First-principles data

compound, space group, case, functional, remark, result
Zn2SiO4 phase III, -, -, HSE06, -, lattice thermal conductivity along the most conductive direction at room temperature from the Boltzmann transport equation with HSE06 15.36 W/m·K
Cu2Mg(PO4)2, #2, temperature: 300, HSE06, without scattering by spins, "lattice thermal conductivity along the most conductive direction at room temperature from the Boltzmann transport equation with HSE06 4.02 W/m·K; isotropic average of κ_l at room temperature in the absence of isotopic disorder (HSE06 Boltzmann transport calculation) 2.75 W/m·K; lattice thermal conductivity along the a axis at room temperature from the Boltzmann transport equation with HSE06 3.49 W/m·K; κ_ph,b (300 K, HSE06 BTE) 2.59 W/m·K; lattice thermal cond. κ_latt ∥ c (T = 300 K, HSE06, Boltzmann eq.) 2.76 W/m·K"
AgAlSnTe4, #82, -, HSE06, -, lattice thermal conductivity along the most conductive direction at room temperature from the Boltzmann transport equation with HSE06 2.54 W/m·K
TiV2O4, #227, temperature: 300, HSE06, without scattering by spins, "lattice thermal conductivity along the most conductive direction at room temperature from the Boltzmann transport equation with HSE06 29.17 W/m·K; isotropic average of κ_l at room temperature in the absence of isotopic disorder (HSE06 Boltzmann transport calculation) 29.41 W/m·K; lattice thermal conductivity along the a axis at room temperature from the Boltzmann transport equation with HSE06 29.17 W/m·K; κ_ph,b (300 K, HSE06 BTE) 29.17 W/m·K; lattice thermal cond. κ_latt ∥ c (T = 300 K, HSE06, Boltzmann eq.) 29.17 W/m·K"
Na5BiO5, #12, temperature: 300, HSE06, -, "lattice thermal conductivity along the most conductive direction at room temperature from the Boltzmann transport equation with HSE06 6.08 W/m·K; isotropic average of κ_l at room temperature in the absence of isotopic disorder (HSE06 Boltzmann transport calculation) 4.41 W/m·K; four-phonon scattering fraction for heat-carrying phonons at room temperature (BTE, HSE06) 10.3 %; phonon mean free path at 50% cumulative lattice thermal conductivity at room temperature (BTE, HSE06) 24.2 nm; lattice thermal conductivity along the a axis at room temperature from the Boltzmann transport equation with HSE06 4.00 W/m·K; κ_ph,b (300 K, HSE06 BTE) 6.08 W/m·K"
LiHgVO4, Cmcm, "temperature: 300, grain: 50", HSE06, -, "lattice thermal conductivity along the most conductive direction at room temperature from the Boltzmann transport equation with HSE06 2.95 W/m·K; isotropic average of κ_l at room temperature in the absence of isotopic disorder (HSE06 Boltzmann transport calculation) 2.36 W/m·K; four-phonon scattering fraction for heat-carrying phonons at room temperature (BTE, HSE06) 24.3 %; phonon mean free path at 50% cumulative lattice thermal conductivity at room temperature (BTE, HSE06) 12.5 nm; lattice thermal conductivity along the a axis at room temperature from the Boltzmann transport equation with HSE06 1.29 W/m·K; κ_ph,b (300 K, HSE06 BTE) 2.81 W/m·K"
BiCdO3, #146, temperature: 300, HSE06, -, "lattice thermal conductivity along the most conductive direction at room temperature from the Boltzmann transport equation with HSE06 2.58 W/m·K; isotropic average of κ_l at room temperature in the absence of isotopic disorder (HSE06 Boltzmann transport calculation) 2.34 W/m·K; four-phonon scattering fraction for heat-carrying phonons at room temperature (BTE, HSE06) 9.0 %; phonon mean free path at 50% cumulative lattice thermal conductivity at room temperature (BTE, HSE06) 30.1 nm; lattice thermal conductivity along the a axis at room temperature from the Boltzmann transport equation with HSE06 2.58 W/m·K; κ_ph,b (300 K, HSE06 BTE) 2.58 W/m·K"
NaLuO2, #166, -, HSE06, -, lattice thermal conductivity along the most conductive direction at room temperature from the Boltzmann transport equation with HSE06 12.72 W/m·K
ZnTiNb2O8, #3, -, HSE06, -, lattice thermal conductivity along the most conductive direction at room temperature from the Boltzmann transport equation with HSE06 4.41 W/m·K
SrZn2As2, #164, temperature: 300, HSE06, -, "lattice thermal conductivity along the most conductive direction at room temperature from the Boltzmann transport equation with HSE06 5.10 W/m·K; isotropic average of κ_l at room temperature in the absence of isotopic disorder (HSE06 Boltzmann transport calculation) 4.55 W/m·K; four-phonon scattering fraction for heat-carrying phonons at room temperature (BTE, HSE06) 6.5 %; phonon mean free path at 50% cumulative lattice thermal conductivity at room temperature (BTE, HSE06) 40.6 nm; lattice thermal conductivity along the a axis at room temperature from the Boltzmann transport equation with HSE06 5.10 W/m·K; κ_ph,b (300 K, HSE06 BTE) 5.10 W/m·K"
CaFe2O4-type CaCo2O4, -, -, HSE06, -, lattice thermal conductivity along the most conductive direction at room temperature from the Boltzmann transport equation with HSE06 52.12 W/m·K
Zn2TaN3, #36, -, HSE06, -, lattice thermal conductivity along the most conductive direction at room temperature from the Boltzmann transport equation with HSE06 24.01 W/m·K
Rb2Te3, Pnma, -, HSE06, -, lattice thermal conductivity along the most conductive direction at room temperature from the Boltzmann transport equation with HSE06 0.35 W/m·K; relative increase in HSE06 κ_ph at room temperature with all elements monoisotopic 0.5 %
Ba2ZnWO6, #225, temperature: 300, HSE06, -, "lattice thermal conductivity along the most conductive direction at room temperature from the Boltzmann transport equation with HSE06 3.98 W/m·K; isotropic average of κ_l at room temperature in the absence of isotopic disorder (HSE06 Boltzmann transport calculation) 4.00 W/m·K; four-phonon scattering fraction for heat-carrying phonons at room temperature (BTE, HSE06) 12.8 %; phonon mean free path at 50% cumulative lattice thermal conductivity at room temperature (BTE, HSE06) 8.2 nm; lattice thermal conductivity along the a axis at room temperature from the Boltzmann transport equation with HSE06 3.98 W/m·K; κ_ph,b (300 K, HSE06 BTE) 3.98 W/m·K"
O3-NaCoO2, #166, -, HSE06, -, lattice thermal conductivity along the most conductive direction at room temperature from the Boltzmann transport equation with HSE06 51.79 W/m·K
Mg6Se5S, #12, -, HSE06, -, lattice thermal conductivity along the most conductive direction at room temperature from the Boltzmann transport equation with HSE06 5.04 W/m·K
Na2ZrSe3, #12, -, HSE06, -, lattice thermal conductivity along the most conductive direction at room temperature from the Boltzmann transport equation with HSE06 1.58 W/m·K
Cs2Mg3Te4, #72, temperature: 300, HSE06, -, "lattice thermal conductivity along the most conductive direction at room temperature from the Boltzmann transport equation with HSE06 0.64 W/m·K; isotropic average of κ_l at room temperature in the absence of isotopic disorder (HSE06 Boltzmann transport calculation) 0.52 W/m·K; four-phonon scattering fraction for heat-carrying phonons at room temperature (BTE, HSE06) 18.0 %; phonon mean free path at 50% cumulative lattice thermal conductivity at room temperature (BTE, HSE06) 6.0 nm; lattice thermal conductivity along the a axis at room temperature from the Boltzmann transport equation with HSE06 0.64 W/m·K; κ_ph,b (300 K, HSE06 BTE) 0.55 W/m·K"
HfAsTe, Immm, temperature: 300, HSE06, "without scattering by electrons; metallic, and in good metals electrons carry most of the heat; the lattice part leaves out scattering by electrons, so may be too high", "lattice thermal conductivity along the most conductive direction at room temperature from the Boltzmann transport equation with HSE06 16.27 W/m·K; isotropic average of κ_l at room temperature in the absence of isotopic disorder (HSE06 Boltzmann transport calculation) 15.09 W/m·K; lattice thermal conductivity along the a axis at room temperature from the Boltzmann transport equation with HSE06 15.26 W/m·K; κ_ph,b (300 K, HSE06 BTE) 16.27 W/m·K; lattice thermal cond. κ_latt ∥ c (T = 300 K, HSE06, Boltzmann eq.) 11.27 W/m·K"
Ni2Mn3O8, #12, temperature: 300, HSE06, without scattering by spins, "lattice thermal conductivity along the most conductive direction at room temperature from the Boltzmann transport equation with HSE06 31.57 W/m·K; isotropic average of κ_l at room temperature in the absence of isotopic disorder (HSE06 Boltzmann transport calculation) 26.08 W/m·K; lattice thermal conductivity along the a axis at room temperature from the Boltzmann transport equation with HSE06 16.28 W/m·K; κ_ph,b (300 K, HSE06 BTE) 29.48 W/m·K; lattice thermal cond. κ_latt ∥ c (T = 300 K, HSE06, Boltzmann eq.) 30.93 W/m·K"
behierite (TaBO4), -, -, HSE06, -, lattice thermal conductivity along the most conductive direction at room temperature from the Boltzmann transport equation with HSE06 55.76 W/m·K
Ag2Ga2TeSe3, C2, temperature: 300, HSE06, -, "lattice thermal conductivity along the most conductive direction at room temperature from the Boltzmann transport equation with HSE06 1.23 W/m·K; isotropic average of κ_l at room temperature in the absence of isotopic disorder (HSE06 Boltzmann transport calculation) 1.15 W/m·K; four-phonon scattering fraction for heat-carrying phonons at room temperature (BTE, HSE06) 22.0 %; phonon mean free path at 50% cumulative lattice thermal conductivity at room temperature (BTE, HSE06) 40.6 nm; lattice thermal conductivity along the a axis at room temperature from the Boltzmann transport equation with HSE06 1.11 W/m·K; κ_ph,b (300 K, HSE06 BTE) 1.11 W/m·K"
calcite-type MgCO3, -, -, HSE06, -, lattice thermal conductivity along the most conductive direction at room temperature from the Boltzmann transport equation with HSE06 15.32 W/m·K; relative increase in HSE06 κ_ph at room temperature with all elements monoisotopic 2.51 %
Ba2Ag2Te3, #12, temperature: 300, HSE06, -, "lattice thermal conductivity along the most conductive direction at room temperature from the Boltzmann transport equation with HSE06 0.62 W/m·K; isotropic average of κ_l at room temperature in the absence of isotopic disorder (HSE06 Boltzmann transport calculation) 0.52 W/m·K; four-phonon scattering fraction for heat-carrying phonons at room temperature (BTE, HSE06) 17.0 %; phonon mean free path at 50% cumulative lattice thermal conductivity at room temperature (BTE, HSE06) 15.2 nm; lattice thermal conductivity along the a axis at room temperature from the Boltzmann transport equation with HSE06 0.49 W/m·K; κ_ph,b (300 K, HSE06 BTE) 0.62 W/m·K"